Calculated properties

r²SCAN+rVV10 gives monoclinic HO₃PSn in Cc a layer electron affinity of 1.91 eV, a layer thickness between outermost nuclei of 4.62 Å, a layer spacing in the crystal of 6.06 Å and a shortest contact between layers of 2.74 Å.
r²SCAN+rVV10 with HSE06 band edges predicts that interstitial Se (Seᵢ) in triclinic CuPSe₅Ti in P1̄ has a zero phonon line (electron capture at charge +1) of 0.56 eV, a relaxation energy (electron capture at charge +1) of 0.31 eV, a mean phonon energy (electron capture at charge +1) of 19 meV, a lower bound on the Huang Rhys factor (electron capture at charge +1) of 15.9 and a classical barrier to nonradiative capture (electron capture at charge +1) of 0.05 eV.